Computed values

Al2O3 in the amorphous state, reaction Al-O + H2O → Al-OH + H-O of one molecule with one Al-O bond, in the pre-reaction complex at one representative 1.78 Å Al–O bond, attacked Al coordinated by 5 O, leaving O by 3 Al at 129° and 136° to that bond by r2SCAN+rVV10 (remark: a learned potential made the glass; other bonds change too) → atoms-in-molecules (AIM) charge on the Al undergoing attack 2.51 e, Bader charge q(O) of the leaving atom -1.67 e, partial charge (Bader) on the molecule's O -1.36 e, atoms-in-molecules (AIM) net charge of the transferred hydrogen 0.64 e
low-density a-InGaZnO4 (ρ = 5.53 g/cm³), Zn atom (bonded to 4 O; 3.37 Å from the defect) at interstitial H (charge +1; as a hydroxyl; nearest metals Zn at 2.3 Å, Ga at 2.4 Å, Zn at 2.8 Å, Zn at 2.9 Å and Zn at 3.1 Å) by LAK on r2SCAN geometries (remark: such values missed their lab check; a learned potential made the glass) → zinc-67 quadrupolar coupling C_Q 46.7 MHz
wurtzite aluminum nitride, lanthanum–vacancy pair moving on the aluminum sublattice, path: the lowest for long-range travel within one plane, charge -3 by r2SCAN meta-GGA (remark: not checked against measurements) → lowest eigenvalue of the saddle-point elastic dipole tensor relative to the orientation-averaged ground state (positive for lattice expansion) -8.0 eV, middle eigenvalue of ΔP = P_saddle − ⟨P_ground state⟩, with ⟨ ⟩ the average over orientations (positive for lattice expansion) -3.9 eV, ΔP_max, largest principal elastic dipole of the transition state after subtracting the orientation-averaged ground-state dipole (positive for dilatation of the crystal) 17.1 eV
monoclinic hafnia in P21/c, hydrogen–hydrogen complex (H_i–H_i), total spin moment of 0 μB in the 0 charge state and 1 μB in the -1 charge state by HSE06 hybrid DFT (remark: one charge is never the lowest (negative U)) → generalised configuration coordinate offset ΔQ between the 0 and -1 charge states 2.28 amu^½ Å, max. atomic displacement, 0/-1 0.93 Å